First-principles data

Ta₂VO₆ (P3̄1m), (112̄0) surface, 10.3 Å thin film / HSE12s / net magnetization 0.3 μ_B/atom
ordered Mn₄OsSi₀.₅Ge₀.₅ (C2/m) / DFT (PBEsol) (remark: doubtful: it relaxed to a cell whose proportions differ from the given one's by over 8%) / net magnetization 0.2 μ_B/atom
V₄MoMn₅ (P4/mmm), (110) surface, 6.0 Å thin film / r2SCAN meta-GGA (remark: doubtful) / net magnetization 0.5 μ_B/atom
MgY₂CoO₆ (R3̄), (112̄0) surface, 5.4 Å thin film / r2SCAN meta-GGA / net magnetization 0.3 μ_B/atom
Fe3Al2Ge (P63/mmc) / HSE06 hybrid DFT / net magnetization 1.1 μ_B/atom
Zr₆CuAs₂, thin (101̄0)-oriented layer, ca. 13 Å thick, in the ordered crystal's own setting, outermost Zr sites occupied by Nb / r2SCAN meta-GGA / net magnetization 0.2 μ_B/atom
Mn₂Ge (Fmmm) / HSE06 hybrid DFT / net magnetization 2.7 μ_B/atom
ordered FeCo₂Si₀.₂₅Ge₀.₇₅ (Pm3̄m) / MS2 / net magnetization 1.5 μ_B/atom